Calculated properties

We ran r2SCAN+rVV10 on In2ScLiF6 in Fm-3m and found that its density is 4.66 g/cm³, its energy above the lowest-energy combination of other phases is 90 meV atom⁻¹ and its cohesive energy E_c is 4.68 eV/atom. We ran r²SCAN on Be2Li3I7 in C2 and found that its density is 3.83 g/cm³, its energy above the lowest-energy combination of other phases is 32 meV atom⁻¹ and its cohesive energy E_c is 2.76 eV/atom. We ran r²SCAN on IrP2 in P21/c and found that its enthalpy of formation is -0.83 eV/atom. We ran PBEsol on Nb2Au in P4/nmm and found that its atomic volume is 17.4 Å³/atom.